formula, system, method, E_vac − E_CBM [eV]
zirconium tin platinum selenide (Zr2SnPtSe8), two-dimensional structure, DFT (LDA), 5.34